HSE06@PBE predicts that a (0001) slab of rhombohedral Y₂O₃ (yttrium(III) oxide) (R-3c) (7.6 Å film) has a calculated bandgap energy of 4.13 eV. When bulk Y2O3 (Ia-3) is measured, the band gap is 5.5 eV.
PBE gives O substituting for N in Ti2CN (R-3m) (14.3% O) a lattice parameter a of 3.032 Å, a unit cell dimension c of 14.93 Å, a mean distance between the dopant and its 6 nearest neighbours of 2.212 Å and a volumetric strain based on volume per atom of 0.309 %.
PW91 gives Al substituting for Cd (site 3 of 6) in Cd2SSe (P3m1) (1 in 18) (remark: doubtful) a total magnetic moment per cell of 0.408 μ_B and a max. atomic spin moment ms of 0.045 μ_B.
PBE gives a (11-20) slab of rhombohedral MoWC (R3m) (4.5 Å film) a surface energy of 3.19 J m⁻².